Task: estimate the r²SCAN result for lithium dissolved at low concentration in Co3Ir5 (space group C2/c, no. 15).
Answer: enthalpy of solution of Li -0.15 eV, enthalpy of solution of Li at saturation 0.64 eV and relaxation volume of the Li solute -3.1 Å^3

Task: estimate the r²SCAN result for lithium dissolved at low concentration in MnGe2 (space group I4/mcm, no. 140).
Answer: enthalpy of solution of Li -0.33 eV, enthalpy of solution of Li at saturation 0.28 eV and relaxation volume of the Li solute 4.1 Å^3

Q: What does r²SCAN give for lithium dissolved at low concentration in Ta5Si3N (space group P63/mcm, no. 193)?
A: The enthalpy of solution of Li is -0.31 eV, the enthalpy of solution of Li at saturation is 1.00 eV and the relaxation volume of the Li solute is -4.1 Å^3.

Task: estimate the r²SCAN result for lithium dissolved at low concentration in Hf3N (space group R-3c, no. 167).
Answer: enthalpy of solution of Li 1.83 eV, enthalpy of solution of Li at saturation 1.83 eV and relaxation volume of the Li solute -3.4 Å^3